First-principles data

Crystal, Space group, System, Theory, Remark, Result
bixbyite In2O3, -, "O–Zr complex (O_i–Zr_In), charge 0, spin 1/2, on the In site with 6 O at a mean 2.19 Å, about C1 symmetry, nucleus: O with 1 Zr at 2.08 Å, 1 O at 2.09 Å and 2 In at 2.09 to 2.19 Å, 2.09 Å from the atom with the most spin", PBEsol on HSE06 geometries, this charge is never the stable one, isotropic ¹⁷O hyperfine constant A_iso -53.6 MHz; ¹⁷O anisotropic HFCC A_aniso (A∥ = A_iso + 2A_aniso) -62.2 MHz; ¹⁷O CQ -3.70 MHz; ∫(ρ↑ − ρ↓) dV over the atom's Voronoi cell 0.394 electrons
amorphous In-Zn-O with In:Zn = 5:1, -, "O atom (bonded to 3 In; to 4 In without the defect; 2.59 Å from the defect) at an O vacancy (charge +2; the missing O was bonded to 2 In and 1 Zn; nearest metals Zn at 2.1 Å, In at 2.5 Å, In at 2.5 Å, Zn at 2.6 Å and In at 3.4 Å)", r2SCAN, "not checked against measurements; a learned potential made the glass; without the cell's charged background, about 0.2 eV higher per unit of positive charge; with the core hole its sign may differ", "ΔEB(O 1s, initial state) with respect to the pristine-film O average -0.08 eV; defect-induced initial-state shift in the O 1s binding energy of the same atom -0.05 eV"
protonolysis reaction W(CH3O)2F4(g) + CH3OH(g) → W(CH3O)3F3(g) + HF(g), -, -, PW6B95-D3(BJ)//ωB97X-D3(BJ), the same calculation in ωB97M-V missed its lab check on activation energies, "ΔH‡ (298 K, singlet path, vs. separated reactants) 49.5 kJ/mol"
RuAl, "Pm-3m, no. 221", "Ca diffusion by exchange with a vacancy, Ru sublattice, paired with V_Ru, rich limits at the elemental references or the onset of spontaneous vacancy formation, other compounds not considered", r2SCAN, this method missed its lab check; an upper bound; diffusion in real samples may be far faster, Q with thermal equilibrium vacancies (Ru-rich limit) 3.63 eV; Q with thermal equilibrium vacancies (Al-rich limit) 2.20 eV
"TS3 (aq.) of Si-N hydrolysis in cluster Si(OH)3-NHSiH3 modelling Si3N4 under acid, H3O⁺", -, "4 further explicit waters, etchant at 1 mol/L, associative path; at this point: Si-N breaks", ωB97M-V/SMD//B3LYP-D4, -, Si–N(leaving group) Wiberg bond index 0.23; IAO atomic charge at the Si centre 1.90 e; IAO partial charge of the leaving nitrogen atom -0.97 e
amorphous InGaZnO_x (In/Ga/Zn molar ratio 10/1/1), -, "In atom (bonded to 6 O; 2.81 Å from the defect) at interstitial H (charge +1; as a hydroxyl; nearest metals In at 2.8 Å, In at 2.9 Å, In at 2.9 Å, In at 3.0 Å and In at 3.0 Å)", r2SCAN, "not checked against measurements; a learned potential made the glass; includes a lasting rearrangement of the glass; without the cell's charged background, about 0.2 eV higher per unit of positive charge; with the core hole its sign may differ", "ΔEB(In 1s, initial state) with respect to the pristine-film In average -0.02 eV; defect-induced initial-state shift in the In 1s binding energy of the same atom 0.07 eV"
Co(CH3CH(CH3)NC(CH2)NCH(CH3)CH3)(iPr-amd) adsorbed on Co/Si-terminated CoSi2(110), -, "iPr-amd: N,N'-diisopropylacetamidinate", rev-vdW-DF2, -, max. Co-N bond length (adsorbate) 2.13 Å
AlN(10-10) slab whose top Al atoms each carry one NH2 and whose top N atoms each carry one H, -, "reaction N-AlH2(NMe3)* + NH3 → N-AlH(NH2)(NMe3)* + H2 (co-reactant's ligand exchange; following N-H* + AlH3(NMe3) → N-AlH2(NMe3)* + H2; the grafted Al is bonded to one N and two NH2 of the surface), 0.93 nm² supercell", r2SCAN+rVV10, not checked against measurements; other bonds change too, net energy change from isolated reactants to isolated products -0.68 eV; desorption energy of the gas-phase product 0.09 eV
individual nickel atom adsorbed on the (0001) surface of titanium under an equibiaxial compressive strain of 1.5%, -, -, PBEsol, the same calculation in r2SCAN+rVV10 missed its lab check on metal adatoms; the program warned about an electronic state, ΔE_ads from the free atom (negative = exothermic) -5.637 eV
Nb3Al, "Pm-3n, no. 223", "freestanding 0.64-nm-thick (110)-oriented thin film, 7-atomic-layer slab, both surfaces Nb-terminated, unrelaxed spacing of 0.92 Å to the subsurface Al layer, T = 300 K, transport along [001]", RPBE on rescaled r2SCAN geometries, not checked against measurements, ballistic conductance per unit width at E − EF = -0.2 eV 6.43 G₀/nm; ballistic conductance per unit width at E − EF = -0.1 eV 5.00 G₀/nm; ballistic conductance per unit width at E − EF = +0.1 eV 3.90 G₀/nm; ballistic conductance per unit width at E − EF = +0.2 eV 4.05 G₀/nm
reaction Mo((CH3)3CN)2Cl2* → Mo(CH3C(CH2)(CH3)N)((CH3)3CN)Cl2* + H* on Mo(110) precovered with 9.1 CO per nm², -, surface cell area 1.75 nm², harmonic transition-state theory on RPBE//rev-vdW-DF2, "the surface itself rearranges; the layer rearranges into a higher form than its reference, and a lower one may exist; any barrier to entering the layer is left out; may be too fast, as any rise to the separated fragments isn't counted", "base-10 logarithm of the reaction probability per incident gas molecule at 300 °C, if not blocked by the layer -42.6"
baddeleyite-type HfO2, -, "Sn–Ca complex (Sn_Hf–Ca_Hf), charge -1, spin 1/2, about C1 symmetry, nucleus: Hf with 7 O at 1.98 to 2.32 Å, 2.09 Å from the atom with the most spin", HSE06, this charge is never the stable one, ∫(ρ↑ − ρ↓) dV over the atom's Voronoi cell -0.015 electrons; site-projected net spin of s character (PAW sphere) -0.001 electrons; p-projected spin magnetization within the atom's PAW sphere -0.001 electrons; d contribution to the site's PAW-sphere spin magnetisation -0.015 electrons